Calculated properties

transition-state theory on r2SCAN+rVV10 gives the reaction O-H* + HfCp(OMe)3 → O-Hf(OMe)3* + CpH (HfCp(OMe)3 = (cyclopentadienyl)trimethoxohafnium) on β-Si3N4(0001) with surface group densities of 6.0 nm⁻² (OH) and 6.0 nm⁻² (NH) (cell footprint 1.50 nm², gas pressure set to 10 Pa) (remark: this method missed its lab check on sticking probabilities; a higher saddle may lie on the way; the slab has a lower form; with estimated vibrations) a log10 of the net rate per site in s⁻¹, ignoring competing reactions (150 °C) of -2.5, a log10 of the net rate per site in s⁻¹, ignoring competing reactions (250 °C) of -3.0, a log10 of the net rate per site in s⁻¹, ignoring competing reactions (350 °C) of -3.3 and a log10 of the net rate per site in s⁻¹, ignoring competing reactions (450 °C) of -3.5.
HSE06-D3(BJ)//r2SCAN+rVV10 with a ωB97M-V cluster correction gives the etch step (*O)3SiBr + H2O(g) → (*O)3Si(OH) + HBr(g) (H2O replacing Br) on single-silanol-terminated (101) surface of α-cristobalite SiO2 with a hydroxyl density of 4.9 nm⁻² (A_cell = 1.63 nm²) (remark: not checked against measurements) an adsorption energy before reaction (negative if bound) of -0.60 eV, a reaction energy (from the separated reactants to the separated products) of -0.20 eV, a reaction energy (from the separated reactants to the adsorbed products, before desorption) of -0.54 eV and a desorption energy of the gaseous product of 0.34 eV.
rev-vdW-DF2 predicts that Ru(10-11) with adsorbed CHCCHC (remark: this method missed its lab check) has a formation energy (against CH4(g) and H2(g)) of 3.28 eV.
B3LYP-D4/C-PCM with 12 explicit outer waters gives aqueous [TeO2(HO2)(OH)3]²⁻ (octahedral, singlet, ligand bound by 1 O, protonated at O; ligand, in any protonation state: peroxide) a mean bond length from Te to the ligand's O of 2.096 Å, a mean bond length from Te to oxo of 1.890 Å, a mean bond length from Te to hydroxide of 2.016 Å, a number of hydrogen bonds donated to the outer waters of 3 and a number of hydrogen bonds accepted from the outer waters of 10.